Simulation summary

- α-cristobalite SiO2(101) with 4.9 single silanols per nm², surface O atom (bonded to Si, and to Hf of the adsorbate; 0.3 Å below the adsorbate-free surface's top heavy atom) beside the adsorbed product of the step O-Hf(NEtMe)3* + H2Se → O-Hf(NEtMe)2(SeH)* + HNEtMe (earlier: Hf(NEtMe)4 binds at O-H and loses NEtMe as HNEtMe), coverage 0.61 per nm²: PBEsol ΔSCF on r²SCAN+rVV10 geometries (remark: its lab check passed, but had no case like this; the product may have lower forms) EB(O 1s) (adsorbate-free surface E_vac = 0, calibrated to one experimental line) 536.40 eV, oxygen 1s core-electron binding energy shift (ΔCEBE) from the same level in the substrate -1.54 eV